DFT results

## 4H-SiC(0001) with one H adatom on each top-layer Si, reaction Si-H* + SiH3(NiPr2) → Si-SiH3* + HNiPr2 (ligand exchange on a hydrogen-ended surface), cell area 0.98 nm²
r2SCAN+rVV10 results
remark: on the hexagonally stacked one of this polytype's two terraces
Δμz per cell (z outward, surface after the step minus surface before, any gaseous product removed): 0.00 e Å